Calculated properties

RbC (space group Pnma), (010) surface, slab thickness = 7.0 Å
functional: AM05
ionization energy: 2.51 eV

LaLuO3 (space group P63/mmc), (11-20) surface, 5.7 Å film
functional: HSE06 hybrid DFT
ionization energy: 4.99 eV

ZnBi2O6 (space group P-31m), (11-20) surface, 8.2 Å film
functional: HSE06 hybrid DFT
ionization energy: 8.93 eV

KAgSe (space group P4/nmm), (100) surface, slab thickness = 8.9 Å
functional: TM
ionization energy: 3.53 eV

LaCoPoO₆ (space group P312), (11-20) surface, slab thickness = 10.4 Å
functional: r2SCAN meta-GGA
ionization energy: 5.97 eV

ZnGeN2 (space group R3m), (11-20) surface, 4.8 Å film
functional: r2SCAN meta-GGA
ionization energy: 5.77 eV

Mo₂SSeTe₂ (space group Cm), 2D sheet, 4-layer
functional: rVV10
remark: doubtful
ionization energy: 5.13 eV

2H-CuAlO₂ (space group P6₃/mmc), (10-10) surface, slab thickness = 12.3 Å
functional: DFT-LDA
ionization energy: 5.21 eV

HfPtSe₂Te₂ (space group Cm), 2D sheet, 1L
functional: rVV10
remark: doubtful
ionization energy: 4.98 eV

TlFeSe2 (space group C2/m), (100) surface, 5.1 Å film
functional: HSE06 hybrid DFT
remark: doubtful
ionization energy: 4.71 eV

CaAgSb (space group Pnma), (010) surface, slab thickness = 4.6 Å
functional: DFT-LDA
ionization energy: 4.22 eV

InSbTe₂ (space group R3m), (11-20) surface, slab thickness = 4.3 Å
functional: HSE06 hybrid DFT
ionization energy: 4.96 eV

CsAuF₆ (space group R-3m), (11-20) surface, slab thickness = 12.1 Å
functional: HSE06 hybrid DFT
ionization energy: 10.36 eV

SrV₂O₆ (space group C2/m), (010) surface, slab thickness = 3.6 Å
functional: r2SCAN meta-GGA
ionization energy: 7.22 eV

AgInSe2, (11-20) film, about 9 Å thick (on the ordered crystal's own axes), with S for the outermost Se
functional: r2SCAN meta-GGA
ionization energy: 5.76 eV

In₂Al₃P₅ (space group R3m), (11-20) surface, slab thickness = 8.0 Å
functional: r2SCAN meta-GGA
ionization energy: 5.79 eV

In₄GaPAs₄ (space group Cm), (010) surface, slab thickness = 8.4 Å
functional: DFT-LDA
ionization energy: 5.19 eV

W₂SeTe₃ (space group P2/m), 2D sheet, 1L
functional: HSE06 hybrid DFT
remark: doubtful
ionization energy: 5.23 eV

Fr2ThI6 (space group P-3m1), (10-10) surface, 14.5 Å film
functional: GAM
ionization energy: 5.44 eV

InAlTe₂ (space group R3m), (11-20) surface, slab thickness = 6.1 Å
functional: r2SCAN meta-GGA
ionization energy: 4.78 eV

GaAl₄P₄As (space group Cm), (010) surface, slab thickness = 5.8 Å
functional: LAK
ionization energy: 5.81 eV

Ba₂OsH₆ (space group Fm-3m), (111) surface, slab thickness = 4.6 Å
functional: N12-SX
ionization energy: 2.92 eV

Cu₂SiS₃, (010) surface slab, roughly 11 angstroms thick, using the ordered phase's crystallographic axes, outermost sulfur atoms replaced by oxygen
functional: HSE06 hybrid DFT
ionization energy: 5.27 eV

Ga₃SeS₂, 2D sheet
functional: r2SCAN meta-GGA
remark: doubtful
ionization energy: 6.16 eV